Computed values

[SevenNet-0 (machine-learned potential)] stannite CZGeS: enthalpy of formation = -0.5 eV atom⁻¹